First-principles data

Calculations on a Zn atom (bonded to 4 O; 3.63 Å from the defect) at an O vacancy (charge 0; the missing O was bonded to 1 Ga and 3 Zn; nearest metals Zn at 1.6 Å, Ga at 1.6 Å, Zn at 1.8 Å, Ga at 3.0 Å and Zn at 3.0 Å) in amorphous Ga-Zn oxide (Ga:Zn = 1:1) with LAK on r2SCAN geometries (remark: such values missed their lab check; a learned potential made the glass) yield a ⁶⁷Zn C_Q of 15.2 MHz. Calculations on a Zn atom (bonded to 5 O; to 4 O without the defect; 2.36 Å from the defect) at interstitial H (charge -1; as a hydroxyl; nearest metals Zn at 2.4 Å, Zn at 2.4 Å, Zn at 2.6 Å, Zn at 2.8 Å and In at 2.9 Å) in amorphous In-Zn oxide (In:Zn = 1:5) with LAK on r2SCAN geometries (remark: such values missed their lab check; a learned potential made the glass; it may ionize in a larger cell; metals trap two of the electrons, and in HSE06 such forms are almost never as stable as charge +1) yield a ⁶⁷Zn C_Q of -9.3 MHz. Calculations on a Zn atom (bonded to 4 O; 2.58 Å from the defect) at interstitial H (charge -1; as a hydroxyl; nearest metals Zn at 2.5 Å, Zn at 2.5 Å, Zn at 2.6 Å, Zn at 2.6 Å and Zn at 2.9 Å) in amorphous oxide of Ga and Zn in the atomic ratio 1:5 with r²SCAN (remark: such values missed their lab check; a learned potential made the glass; it may ionize in a larger cell; metals trap two of the electrons, and in HSE06 such forms are almost never as stable as charge +1; includes a lasting rearrangement of the glass; the sign means little, as η is near 1) yield a ⁶⁷Zn C_Q of -20.9 MHz and an EFG asymmetry parameter η of 0.90. With r²SCAN, we obtain for a Zn atom (with a share of the trapped electrons; neighbours O at 2.02, 2.02 and 2.08 Å; nearest metal Ga at 2.46 Å; 1.74 Å from the defect) at an O vacancy (charge 0; the missing O was bonded to 1 Ga and 3 Zn; nearest metals Ga at 1.4 Å, Zn at 1.7 Å, Zn at 1.8 Å, Zn at 2.5 Å and Zn at 3.5 Å) in amorphous oxide with a metal composition of In:Ga:Zn = 1:3:6 (remark: such values missed their lab check; a learned potential made the glass) a ⁶⁷Zn C_Q of 23.7 MHz and an EFG asymmetry parameter η of 0.42. With HSE06 on r2SCAN geometries, we obtain for a Zn atom (bonded to 4 O; 2.95 Å from the defect) at an O vacancy with one H 2.4 Å away (charge -1; as H on metal; the missing O was bonded to 1 In, 1 Ga and 2 Zn; the metals nearest to the vacant site are Zn at 1.5 Å, Zn at 1.6 Å, In at 2.0 Å, Ga at 3.0 Å and Ga at 3.6 Å) in amorphous oxide with a metal composition of In:Ga:Zn = 1:1:2 (remark: such values missed their lab check; a learned potential made the glass; it may ionize in a larger cell; metals trap two of the electrons, and in HSE06 such forms are almost never as stable as charge +1; includes a lasting rearrangement of the glass) a ⁶⁷Zn C_Q of 22.8 MHz. With r²SCAN, we obtain for a Zn atom (bonded to 4 O; to 5 O without the defect; 2.83 Å from the defect) at an O vacancy holding two H (charge +2; as one H on metal and a hydroxyl; the missing O was bonded to 2 Ga and 1 Zn; nearest metals Ga at 1.7 Å, Zn at 2.0 Å, Ga at 2.5 Å, Zn at 2.9 Å and Ga at 3.1 Å) in amorphous oxide of Ga and Zn in the atomic ratio 2:1 (remark: such values missed their lab check; a learned potential made the glass; includes a lasting rearrangement of the glass) a ⁶⁷Zn C_Q of 24.4 MHz and an EFG asymmetry parameter η of 0.32. Calculations on a Zn atom (bonded to 4 O; 3.32 Å from the defect) at an O vacancy (charge +2; the missing O was bonded to 4 Zn; nearest metals Zn at 1.9 Å, Zn at 2.1 Å, Zn at 2.4 Å, Zn at 3.0 Å and Zn at 3.3 Å) in amorphous Ga-Zn oxide (Ga:Zn = 1:2) with HSE06 on r2SCAN geometries (remark: such values missed their lab check; a learned potential made the glass) yield a ⁶⁷Zn C_Q of -19.2 MHz. With r2SCAN with semicore states, we obtain for a Zn atom (bonded to 4 O at 1.94 to 2.01 Å) in amorphous oxide of In and Zn in the atomic ratio 1:2 (quenched sample no. 6, free of defects) (remark: such values missed their lab check; a learned potential made the glass; the sign means little, as η is near 1) a ⁶⁷Zn C_Q of -10.3 MHz.